| crystal | system | theory | remark | distance of its centre of mass from the sheet's mid-plane [Å] | lateral distance of its centre of mass from the defect's centre [Å] | acute angle between the molecule's axis and the sheet's normal [degrees] | Bader charge of the molecule [e] | shortest distance from the molecule's H to the sheet's C [Å] | H-H bond length in the molecule [Å] |
|---|---|---|---|---|---|---|---|---|---|
| one H2 molecule on free-standing graphene with a six-atom hole (one ring) | physisorbed | r2SCAN+rVV10 | the molecule can also react with the sheet | 2.30 | 0.55 | 8 | -0.01 | 3.09 | 0.744 |